Calculated properties

Crystal  Case  Method  Remark  Decades of uptake selectivity, TiN(100) over SiO$_{2}$, at 150 °C  Decades of uptake selectivity, TiN(100) over SiO$_{2}$, at 250 °C  Decades of uptake selectivity, TiN(100) over SiO$_{2}$, at 350 °C
bare TiN(100) versus amorphous SiO2 with 4.1 OH per nm²  initial uptake of W(CO)6 after the inhibitor butanethiol (100 Pa; a full layer wherever it stays), precursor at 10 Pa  transition-state theory on optB88-vdW//r2SCAN+rVV10 (no better than guessing on published processes)  r2SCAN+rVV10 missed its lab check on sticking probabilities; first steps on ideal surfaces, not a film's selectivity; one patch of a glass that a learned potential made; the slab has a lower form; this approach missed its lab check on selectivity; uptake on TiN(100) may be too low  -54.3  -44.2  -37.3